Simulation summary

Within HSE06, neutral Zn on the Te site in Te2 Y6 Zn1 (P-62m) (supercell of 27 atoms) is found to have a density of states N(E) averaged over approximately EF ± 0.4 eV of 0.951 states/eV per atom.

A substitutional S impurity at the O site in Ba2 O6 Sn1 Y1 (Fm-3m) (1 out of 18) was studied in r2SCAN, where its density of states N(E) averaged over approximately EF ± 0.4 eV equals 0.486 states/eV per atom.

4H-barium ruthenate (P6_3/mmc) was studied in PBEsol, where its density of states N(E) averaged over approximately EF ± 0.4 eV equals 0.607 states/eV per atom.

Within r²SCAN+SOC, Ca2 Cu1 P2 Pd1 (P-6m2) is found to have a density of states N(E) averaged over approximately EF ± 0.4 eV of 0.298 states/eV per atom.

Within r²SCAN+D3(BJ), neutral Pd on the Nb site (site 1 of 2) in Nb3 Pd1 Ti4 (Pmmm) (supercell of 32 atoms) is found to have a density of states N(E) averaged over approximately EF ± 0.4 eV of 1.308 states/eV per atom.

A substitutional Cl impurity at the Se site in 2H-niobium diselenide (1 out of 16) was studied in r2SCAN (remark: doubtful: the cells may differ in a second way, such as a distortion that only some of them made, so their differences needn't come from the stated change), where its density of states N(E) averaged over approximately EF ± 0.4 eV equals 0.574 states/eV per atom.

Within HSE06, In6As5Sb (P-1) is found to have a density of states N(E) averaged over approximately EF ± 0.4 eV of 0.404 states/eV per atom.

Within optB86b-vdW, Ag1 Al3 Ni2 (P3m1) is found to have a density of states N(E) averaged over approximately EF ± 0.4 eV of 0.492 states/eV per atom.